Simulation summary

According to r2SCAN+rVV10+SOC, C2H18ZnN2O12S2 in No. 2 (at 1 GPa) (remark: doubtful) has a harmonic mean of the directional hole effective masses of 4.869 m₀.

At the AM05 level, CoIn3Mg in No. 221 shows a DOS within ~0.2 eV of E_F of 0.546 states/eV per atom.

According to PBEsol, HO2Sm in No. 11 has a cell volume per atom of 11.6 Å³ per atom.

According to r2SCAN, Cu2S4SnZn in No. 39 has a DOS within ~0.4 eV of E_F of 0.210 states/eV per atom and a ΔE relative to the I-42m configuration of 82.42 meV atom⁻¹.